{"formula": "BaAl2GaSi", "sg": "I4mm", "xc": "r²SCAN", "remark": "doubtful: the cell and its end members may not have kept one structure", "energy of mixing from BaGa3Si and BaAl3Si in the I4mm structure [meV/atom]": -26.63}